We ran r²SCAN+rVV10 on ZnGa$_{12}$As$_{2}$Te$_{13}$ [No. 8] and found that its magnetic moment per atom is 0.00 μ_B/atom.
We ran DFT (r2SCAN) on Cs$_{2}$NaNi$_{3}$RhTe$_{6}$ [No. 166] and found that its magnetic moment per atom is 0.00 μ_B/atom.
When Gd$_{3}$NiSb$_{3}$ [No. 44] is calculated with DFT (r2SCAN), the magnetic moment per atom is 0.00 μ_B/atom.
We ran DFT (r2SCAN) on Li$_{9}$O$_{4}$ [No. 162] and found that its magnetic moment per atom is 0.00 μ_B/atom.
When Cr$_{12}$O$_{17}$S [No. 5] is calculated with r²SCAN+U, the magnetic moment per atom is 0.00 μ_B/atom.
When Na$_{2}$SnBi [No. 123] is calculated with r²SCAN+rVV10, the magnetic moment per atom is 0.00 μ_B/atom.
We ran r²SCAN+U on MnAlF$_{5}$ [No. 63] and found that its magnetic moment per atom is 0.00 μ_B/atom.
When HgWMoSe$_{4}$ [No. 11] is calculated with r²SCAN+rVV10, the magnetic moment per atom is 0.00 μ_B/atom.
We ran r²SCANh on ordered Mg$_{0.5}$Cd$_{0.5}$S [No. 160] and found that its magnetic moment per atom is 0.00 μ_B/atom.
We ran r²SCAN+U on Cu$_{2}$NiTiO$_{4}$ [No. 15] and found that its magnetic moment per atom is 0.00 μ_B/atom.
When PtNbO$_{2}$ [No. 187] is calculated with DFT (r2SCAN), the magnetic moment per atom is 0.00 μ_B/atom.
We ran r²SCAN+rVV10 on RuI$_{3}$ [No. 59] and found that its magnetic moment per atom is 0.00 μ_B/atom.
When WMoS4 [P-6m2] is calculated with HSE06+D3, the magnetic moment per atom is 0.00 μ_B/atom.
When Pd5BH4 [C2/m] is calculated with DFT (r2SCAN), the magnetic moment per atom is 0.00 μ_B/atom.
We ran DFT (r2SCAN) on Pd$_{2}$Te [No. 62] and found that its magnetic moment per atom is 0.00 μ_B/atom.
We ran r²SCAN+U on spinel MgCo$_{2}$O$_{4}$ and found that its magnetic moment per atom is 0.00 μ_B/atom.